Calculated properties

a free-standing (100) film of 8 cation layers cut from rock salt (Fm-3m) MgO (2×2 cell, with 1 NH3 taken up on each face per 35 Å² cell) was studied in one-shot HSE06 on r2SCAN+rVV10 orbitals and geometries (remark: not checked against measurements; sensitive to the arrangement of H; the k-mesh can miss a band edge), where its electron affinity (from the bulk band edge, mean of both faces) equals -1.86 eV.

Within rev-vdW-DF2, the reaction SiH2OC(CH3)(CHC(CH3)(O))* → acac* + SiH2* on Mo(110) (acac: acetylacetonate) (remark: not checked against measurements) is found to have a reaction energy (each species adsorbed separately) of -0.62 eV.

Within LDA, La,Ce-codoped polar orthorhombic (Pca2_1) ZrO₂ with La on 12.5% and Ce on 6.25% of the cation sites and compensating vacancies on 3.12% of the O sites (unstressed, one Zr₂₆La₄Ce₂O₆₂ special quasi-random structure, single-domain, long axis labelled 1, positive 3 along the polarization relative to the fluorite parent phase) (remark: not checked against measurements; the polar phase is strongly distorted) is found to have a piezoelectric constant e33 of -0.66 C/m², a piezoelectric constant e31 of 0.55 C/m², a piezoelectric constant e32 of -0.07 C/m², a piezoelectric constant e15 of 0.33 C/m² and a piezoelectric constant e24 of 0.76 C/m².

Within r2SCAN with HSE06 band edges, Fe at an interstitial site in baddeleyite-type HfO₂ (remark: a lower state may be missing) is found to have a zero phonon line (hole capture at charge +1) of 3.27 eV, a relaxation energy (hole capture at charge +1) of 1.11 eV, a mean phonon energy (hole capture at charge +1) of 61 meV, a lower bound on the Huang Rhys factor (hole capture at charge +1) of 18.1, a classical barrier to nonradiative capture (hole capture at charge +1) of 1.04 eV and an emission width at 300 K (hole capture at charge +1) of 0.68 eV.

H at an interstitial site in C (Fd-3m, cubic) (spin magnetic moments of 0 and 1 μB in charge states +1 and 0, respectively) was studied in r²SCAN (remark: such values missed their lab check), where its emission width at 0 K (electron capture at charge +1) equals 0.71 eV and its emission width at 0 K (hole capture at charge 0) equals 0.15 eV.

[MoO₃(C₂H₃O₂)]- (solvent: water) (tetrahedral, singlet, ligand bound by 1 carboxyl O; ligand, in any protonation state: acetate) was studied in B3LYP-D4/C-PCM with no outer waters, where its highest harmonic wavenumber equals 3174 cm-1.

Within r²SCAN, Si on In's site in bixbyite In2O3 (Ia-3) (charge +1, S6 symmetry) (remark: further local modes may be missing) is found to have a mean distance from Si to 6 O neighbours (for the defect's Si) of 1.862 Å and a net spin moment of 0 μB.

Within r2SCAN+rVV10, 7-ML MoSe₂ with AbA/BcB/CaC/AbA/BcB/CaC/AbA interlayer registry (sites labeled bottom to top, uppercase for anions and lowercase for cations) is found to have a lattice constant (fixed at the lone layer's) of 3.302 Å, an electrostatic potential step (vacuum above minus below) of -298.7 mV and an out-of-plane 2D polarization (positive upward) of -2.645 pC/m.

Within r²SCAN, Ce:HfO₂, tetragonal P42/nmc, 12.5% cation-site substitution, dopants ordered into adjacent cation planes in turn perpendicular to the polar-phase b axis (unstrained Hf₂₈Ce₄O₆₄ supercell) (remark: the same calculation in r2SCAN+rVV10 missed its lab check; the tetragonal cell is distorted, and is tetragonal only on average; functionals disagree widely; the atoms moved further after the cell was relaxed, which leaves some stress) is found to have a mean static permittivity (at fixed strain) of 52.4, a lowest principal static permittivity (at fixed strain) of 21.1, a middle principal static permittivity (at fixed strain) of 37.9 and a highest principal static permittivity (at fixed strain) of 98.4.

Within r2SCAN-D4//ωB97X-D3(BJ), the reaction O₂CH(g) + e⁻ → HCO⁺(g) + O⁻(g) + e⁻ (parent molecule: the neutral radical of the formato ligand) (remark: not checked against measurements) is found to have a thermochemical threshold energy at 0 K of 11.54 eV.

A Zn atom (bonded to 4 O; 2.50 Å from the defect) at interstitial H (charge +1; as a hydroxyl; nearest metals In at 2.5 Å, Ga at 2.5 Å, Zn at 2.5 Å, In at 2.5 Å and In at 3.0 Å) in a-InGaZnO₄ was studied in r²SCAN (remark: such values missed their lab check; a learned potential made the glass; the sign means little, as η is near 1), where its quadrupole coupling C_Q of ⁶⁷Zn equals -23.5 MHz and its field-gradient asymmetry η equals 0.97.

Within dielectric-dependent range-separated hybrid r2SCAN, a single Ta-for-Mo substitution in a freestanding 2H-MoS₂ monolayer strained in plane to εxx = εyy = +4% (remark: such values missed their lab check) is found to have a transition level above valence band (0/-1) of 0.79 eV, a transition level below conduction band (0/-1) of 0.97 eV and a transition level relative to the vacuum level (0/-1) of -5.57 eV.

Within transition-state theory on HSE06-D3(BJ)//r2SCAN+rVV10, the reaction O-[C4H12NSi]* + AlMe2(OiPr) → O-AlMe(OiPr)* + [C4H12NSi]Me (AlMe2(OiPr) = isopropoxodimethylaluminium) at a full inhibitor layer of bis(dimethylamino)dimethylsilane (bound by SiMe2(NMe2)2 + H* → SiC4H12N* + C2H7N; 1.8 per nm²), less one molecule per cell, on a-Al₂O₃ (7.2 OH/nm²) (1.11 nm² surface unit cell, gas-phase pressure of 10 Pa) (remark: not checked against measurements; from a constrained structure, not a true saddle; one patch of a glass that a learned potential made; other bonds change too; the slab has a lower form; with estimated vibrations) is found to have a log10 of the rate constant of the reaction from the adsorbed state in s⁻¹ (250 °C) of -3.7.

Within r2SCAN+rVV10, the reaction O-H* + Hf(NMe2)4 → O-Hf(NMe2)3* + HNMe2 (Hf(NMe2)4 = tetrakis(dimethylamido)hafnium) on Mo native oxide, modeled as a-MoO₃ with 4.1 OH/nm² (surface cell area 1.46 nm²) (remark: one patch of a glass that a learned potential made) is found to have a length of the new Hf-O bond in the product of 2.07 Å.

Within r2SCAN+rVV10, the reaction Ru(PhEt)(Et-chd) → Ru(PhEt)* + Et-chd (with further changes of bonds; Ru(PhEt)(Et-chd) = (1-ethyl-1,4-cyclohexadiene)(ethylbenzene)ruthenium) on a-SiO₂ (4.1 OH/nm²) (surface cell area 1.45 nm²) (remark: this method missed its lab check on barriers; a higher saddle may lie on the way; a lower path may exist; one patch of a glass that a learned potential made; other bonds change too; the adsorbed and transition states count from slightly different forms of the surface; the products lie above the transition state; the slab has a lower form) is found to have an activation barrier (from the adsorbed state) of 1.57 eV.

Within ωB97M-V/SMD//B3LYP-D4, the aqueous-phase reaction between HBr and Ga(OH)₂(AsH₂)(H₂O) forming AsH₃ and GaBr(OH)₂(H₂O) (1 mol dm⁻³ in pure water, undissociated forms, no explicit solvent) (remark: checked against only a few measurements) is found to have a Gibbs energy of reaction at 25 °C of -75.8 kJ/mol and an electronic energy of reaction of -77.6 kJ/mol.